DFT results

initial intermediate in aqueous-phase In–As bond breaking by HF in the In(OH)$_{2}$(H$_{2}$O)–AsH$_{2}$ cluster model of InAs, 4 further explicit waters, etchant at 1 mol/L, a path on which the metal first binds the new group; at this point: with the bond whole and a new group other than water on the metal by B3LYP-D4/C-PCM → length of the In–As bond to the leaving group 2.587 Å, In-F bond length (entering group) 2.581 Å, angle between the newly bound group and the leaving group at the reaction center 89 deg
Zr-O bond breaking by F⁻(aq) in ZrO$_{2}$ modeled as a Zr(OH)$_{3}$-OZr(OH)$_{3}$ cluster, 6 further explicit waters, etchant at 1 mol/L, a path on which the metal first binds the new group by r2SCAN-D4/SMD//B3LYP-D4 (remark: this method missed its lab check; includes the metal's uptake of water; the metal may hold too few waters; forms with a further bridge, which can be much lower, were left out) → Gibbs energy change ΔG for forming the prereaction complex from the separated reactants at 25 °C -86.8 kJ mol⁻¹, ΔG‡(TS1) vs. separated reactants (Zr–F formation, 25 °C) -51.5 kJ mol⁻¹, relative Gibbs energy ΔG of the intermediate (bond uncleaved, incoming non-water group bound to the metal, 25 °C, separated reactants as zero) -118.1 kJ mol⁻¹, Gibbs energy at 25 °C of the second transition state, where the zirconium–oxygen bond breaks, referenced to infinitely separated reactants -70.1 kJ mol⁻¹, ΔG(separated reactants → product complex) at 25 °C -101.5 kJ mol⁻¹
parallel CdI$_{2}$-type ZnBr$_{2}$-on-ZrSe$_{2}$ bilayer in AbC AbC registry, sites lettered from the bottom, anions in capitals, strained to a common lattice by rev-vdW-DF2 (remark: not checked against measurements) → ΔV (top vacuum − bottom vacuum) 113.5 mV, ω$_{shear}$ (rigid layers) 15.8 cm-1, wavenumber of the rigid-layer breathing mode 30.4 cm-1
anatase TiO2 in I41/amd, Sc on Ti's site, net spin 1 μB at charge 0 and 0 μB at charge -1 by HISS (remark: the same atoms are lower as another defect; the host also self-traps holes; such values missed their lab check) → E$_{abs}$ for hole photoemission to the valence band from q = 0 (vertical) 3.06 eV
titanium (Ti) in P6$_{3}$/mmc, no. 194, substitutional chromium by RPBE on r2SCAN geometries (remark: not checked against measurements) → solution energy of Cr relative to bulk Cr 0.72 eV
niobium(IV) carbide (NbC) in Fm$\bar{3}$m, no. 225, one N atom captured by the Nb monovacancy by PBEsol on rescaled r2SCAN geometries (remark: not checked against measurements) → log₁₀ c$_{v}$ for 50% N trapping at 100 °C (c$_{v}$ in vacancies per host atom) -56.5, log₁₀ c$_{v}$ for 50% N trapping at 400 °C (c$_{v}$ in vacancies per host atom) -31.4, log₁₀ c$_{v}$ for 50% N trapping at 800 °C (c$_{v}$ in vacancies per host atom) -19.8
LaAlO$_{3}$ (amorphous), reaction Al-O + H2O → Al-OH + H-O of one molecule with one Al-O bond, at one 1.71 Å bond picked for a low transition state, with the attacked Al bonded to 4 O, and the leaving O to 1 Al and 2 La at angles of 128° and 130° to the bond by rev-vdW-DF2 on r2SCAN+rVV10 geometries (remark: not checked against measurements; a learned potential made the glass; other bonds change too; the search is unsure in glasses with a metal; includes a lasting rearrangement of the glass) → encounter complex energy relative to the infinitely separated molecule and glass -0.07 eV
Ir substituting for one Al atom at a depth of 4.7 Å in Al-terminated θ-CuAl$_{2}$(001) by BEEF-vdW on rescaled rev-vdW-DF2 geometries (remark: the same calculation in rev-vdW-DF2 missed its lab check on pure metals) → energy to replace one aluminum atom with iridium using the elemental solids as reservoirs -0.64 eV